Compound, Space group, System, lab value, Method, Remark, Result
Ca-La-Ga compound Ca2LaGa6, P6/mmm, "(10-10) surface, 6.4 Å film", -, r2SCAN, -, density of states within about 0.2 eV of the Fermi level 0.920 states/eV per atom
Hg2Zn5Se2Te5, P1, "neutral Se vacancy (next to 1 Hg and 3 Zn), 28-atom cell", -, HSE06, doubtful: a label or description may not fit the structure that was computed, theoretical widest gap near the Fermi level 1.438 eV; theoretical gap between filled and empty levels 1.438 eV
scandium indium gallium nitride Sc3In3Ga2N8, C2/m, "neutral V(In) defect (site 2 of 2), 48-atom cell, from the pure elements", -, r2SCAN, -, formation energy 4.33 eV
Hf-Ni-Cu-Al compound Hf2Ni3CuAl2, P3m1, "(11-20) surface, 10.2 Å film", -, HSE06, doubtful: it includes the strain energy of another functional's geometry, surface energy 2.24 J/m²
gold tin antimonide AuSn4Sb, C2/c, "(001) surface, 5.9 Å film", -, HSE06, -, work function 4.34 eV
BaSrIrGa, R3m, "(11-20) surface, 4.3 Å film", -, r2SCAN, -, mean distance to the nearest neighbour 2.698 Å; distance between the film's outermost nuclei 2.980 Å; shortest distance between two atoms 2.406 Å
lutetium copper zinc arsenide LuCuZnAs2, P3m1, "(11-20) surface, 4.0 Å film", -, PBEsol, -, surface energy 0.81 J/m²
La-Co-Zn-Bi compound La2CoZnBi, P4/mmm, "neutral H(i) defect, 30-atom cell", -, AM05, -, density of states within about 0.4 eV of the Fermi level 0.420 states/eV per atom
nickel bismuth telluride Ni3Bi2Te2, -, "thin (001)-oriented layer, about 12 Å thick (on the ordered crystal's own axes)", -, HISS, -, theoretical band gap 0.00 eV
Pd-Ni compound PdNi4, -, "thin (100)-oriented layer, about 7 Å thick ({211} on the underlying cubic axes), with Pt for the outermost Ni", -, N12, -, magnetic moment 0.47 μB per atom
Yb-Pd-In compound Yb2Pd2In, P4/mbm, "Mg(In) defect, 1 in 6", -, PBEsol, -, substitution energy 0.59 eV
cubic indium nitride, -, -, InN (P63mc): formation enthalpy -4.2 kcal/mol (298 K), r2SCAN, -, formation energy -0.08 eV per atom
barium zinc germanide Ba3Zn4Ge2, C2/m, "(110) surface, 16.5 Å film", -, PET-MAD-S 1.6 (machine-learned potential), -, surface energy 0.78 J/m²
CoPdO2 delafossite, -, -, -, PBEsol+DMFT, -, largest lasting moment of a d shell in the paramagnet 0.094 μB; largest instantaneous moment of a d shell 1.029 μB
Mg-Au-Cu compound Mg4Au5Cu, P4/mmm, -, -, rev-vdW-DF2, -, density of states within about 0.4 eV of the Fermi level 0.265 states/eV per atom
lanthanum copper oxide La4Cu2O, I4/mmm, "(100) surface, 7.4 Å film", -, r2SCAN+rVV10, -, surface energy 1.07 J/m²
Ni-Ag-Cu compound NiAgCu2, I4/mmm, "neutral H(i) defect, 32-atom cell, from the pure elements", -, PBEsol, -, formation energy 0.06 eV
W-Pt compound WPt, Amm2, "Co(Pt) defect (next to 4 Pt and 8 W), 1 in 18", -, LDA, doubtful: it includes the strain energy of another functional's geometry, substitution energy 0.71 eV
ZnCd3SSe3, Pm, "In(Cd) defect (site 1 of 3), 1 in 12", -, LDA, doubtful: it includes the strain energy of another functional's geometry, substitution energy 0.78 eV
nickel monoboride, C2/c, -, -, r2SCAN, -, density of states within about 0.4 eV of the Fermi level 0.456 states/eV per atom
cesium gadolinium manganese selenide CsGdMnSe3, Cmcm, "neutral V(Se) defect (next to 2 Mn), 36-atom cell, from the pure elements", -, r2SCAN, not the ground state; doubtful: it includes the strain energy of another functional's geometry, formation energy 4.61 eV
SrB2MnO6, R-3, "neutral V(O) defect, 40-atom cell", -, GW (G0W0 from HSE06), -, theoretical widest gap near the Fermi level 4.023 eV; theoretical gap between filled and empty levels 4.023 eV
YPd4Zn8, C2/m, -, -, r2SCAN, -, lattice constant a 10.20 Å; lattice constant b 8.680 Å; lattice constant c 5.411 Å
lanthanum aluminum oxide La3AlO6, Cmc2_1, -, -, evGW@r2SCAN, -, theoretical widest gap near the Fermi level 7.556 eV; theoretical gap between filled and empty levels 7.556 eV
cadmium zinc oxide CdZn6O7, C2, "neutral V(O) defect (site 2 of 4), 28-atom cell, from the pure elements", -, HSE06, doubtful: it includes the strain energy of another functional's geometry, formation energy 4.03 eV
indium rhodium fluoride InRhF6, C2/m, -, -, SCAN, doubtful, electron effective mass 1.81 electron masses
manganese hexafluorotitanate, Fm-3m, "O(F) defect, 1 in 24", -, HSE06, -, substitution energy 2.51 eV
WMoCu2Al8, P312, "neutral Cu vacancy (next to 9 Al and 3 Mo), 36-atom cell", -, PBEsol, -, density of states within about 0.4 eV of the Fermi level 0.577 states/eV per atom
titanium vanadium germanide Ti2VGe2, P4/mbm, "(101) surface, 10.8 Å film", -, rev-vdW-DF2, doubtful: it includes the strain energy of another functional's geometry, surface energy 2.18 J/m²
Fe2Nd2O3Se2, I4/mmm, -, -, r2SCAN, doubtful: the cell isn't fully relaxed, magnetic moment 1.56 μB per atom
Hf-Zr-Nb compound HfZr3Nb, -, "thin (010)-oriented layer, about 14 Å thick (on the ordered crystal's own axes)", -, HSE06, -, density of states within about 0.2 eV of the Fermi level 0.971 states/eV per atom
InMnBr3, Pnma, -, -, LDA, -, theoretical widest gap near the Fermi level 1.651 eV; theoretical gap between filled and empty levels 1.651 eV